DFT results

## dolomite-type barium titanium borate
r²SCAN+rVV10 results
magnetic moment: 0.00 μB/atom

## CaCuZn3Al (P-6m2)
r2SCAN results
phonon-limited resistivity at 300 K along the best direction in r2SCAN: 11.15 μΩ cm
ratio of the highest to the lowest resistivity by direction in r2SCAN: 1.65
phonon-limited resistivity at 77 K by Ziman's formula in r2SCAN: 2.75 μΩ cm
rise of the phonon-limited resistivity with temperature at 300 K in r2SCAN: 0.356 % per K
Drude lifetime of the electrons at 300 K in r2SCAN: 9.7 fs
plasma energy in r2SCAN: 5.76 eV

## AuVO3 (C2/m)
r²SCAN+rVV10 results
formation energy: -1.68 eV/atom

## AlGePo (R-3m)
r²SCAN+rVV10, averaged at 300 K results
mean hole mass: 0.22 mₑ

## Li2AgFeF6 (R3)
r²SCAN+U results
calculated band gap: 2.21 eV

## CaI2·H2O (Imm2)
HSE06 results
calculated band gap: 4.21 eV

## sodium thioarsenate (Pmn2_1)
r2SCAN results
largest coupling of a longitudinal thickness vibration: 10.5 %
largest longitudinal piezoelectric strain coefficient: 44.2 pC/N
largest longitudinal piezoelectric stress coefficient: 0.41 C/m²
largest transverse coefficient e31,f of a clamped film: 0.52 C/m²
largest longitudinal piezoelectric voltage coefficient: 572.8 mV m/N
largest harvesting figure e31,f²/ε: 4.9 GPa

## Li3TlHgTe3 (Pmm2)
r2SCAN results
electronic permittivity: 8.16